clean W(110), reaction HfCl4 → HfCl3* + Cl* at a full inhibitor layer of acetone (bound by acetone → C3H5O* + ½ H2; 4.7 per nm²), less one molecule per cell,, 1.48 nm² surface unit cell, gas-phase pressure of 10 Pa; transition-state theory on rev-vdW-DF2//r2SCAN+rVV10 (remark: not checked against measurements; a lower path may exist; from a constrained structure, not a true saddle; no saddle was found; the product can fall back, so it assumes a further step that takes 1 s; with estimated vibrations); log10 of the site-normalised net rate (s⁻¹) at 150 °C, parallel reactions not considered: -8.0; log10 of the site-normalised net rate (s⁻¹) at 250 °C, parallel reactions not considered: -9.2; log10 of the site-normalised net rate (s⁻¹) at 350 °C, parallel reactions not considered: -9.9
a-SiO2 (4.1 OH/nm²), reaction O-[C3H9Si]* + AlH3(NMe3) → O-AlH2(NMe3)* + [C3H9Si]H (AlH3(NMe3) = trihydrido(trimethylamine)aluminium) at a full inhibitor layer of (dimethylamino)trimethylsilane (bound by SiMe3(NMe2) + H* → SiC3H9* + C2H7N; 2.8 per nm²), 1.45 nm² surface unit cell, gas-phase pressure of 10 Pa; transition-state theory on ωB97M-V//r2SCAN+rVV10 (remark: not checked against measurements; one patch of a glass that a learned potential made; the slab has a lower form; with estimated vibrations); log10 of the site-normalised net rate (s⁻¹) at 150 °C, parallel reactions not considered: -7.7; log10 of the site-normalised net rate (s⁻¹) at 250 °C, parallel reactions not considered: -6.4; log10 of the site-normalised net rate (s⁻¹) at 350 °C, parallel reactions not considered: -5.5
clean Ru(0001), reaction Ru(tmm)(CO)3 → Ru(tmm)(CO)2* + CO* (Ru(tmm)(CO)3 = tricarbonyl(trimethylenemethane)ruthenium) at a full inhibitor layer of octylphosphonic acid (bound by OctPO3H2 → PC8H18O3* + ½ H2; 5.7 per nm²), 1.57 nm² surface unit cell, gas-phase pressure of 10 Pa; transition-state theory on r2SCAN+rVV10 (remark: not checked against measurements; a surface atom is drawn up, over an unknown barrier; an inhibitor lifts off the surface, over an unknown barrier; from a constrained structure, not a true saddle; includes a rearrangement of the surface; other bonds change too; the final products' energy is unknown; the top may be a constrained point on the way into the layer; with estimated vibrations); log10 of the site-normalised net rate (s⁻¹) at 150 °C, parallel reactions not considered: -93.1; log10 of the site-normalised net rate (s⁻¹) at 250 °C, parallel reactions not considered: -75.5; log10 of the site-normalised net rate (s⁻¹) at 350 °C, parallel reactions not considered: -63.6
bare Mo(110), reaction [C8H17S]* + MoO2Cl2 → Cl* + [C8H17S]MoO2Cl at a full inhibitor layer of 1-octanethiol (bound by OctSH → C8H17S* + ½ H2; 5.9 per nm²), less one molecule per cell,, 1.54 nm² cell, gas at 10 Pa; transition-state theory on r2SCAN+rVV10 (remark: not checked against measurements; from a constrained structure, not a true saddle; the reference layer relaxed to a lower form; the top may be a constrained point on the way into the layer; with estimated vibrations); log10 of the site-normalised net rate (s⁻¹) at 250 °C, parallel reactions not considered: -13.6; log10 of the site-normalised net rate (s⁻¹) at 400 °C, parallel reactions not considered: -9.2; log10 of the site-normalised net rate (s⁻¹) at 550 °C, parallel reactions not considered: -6.5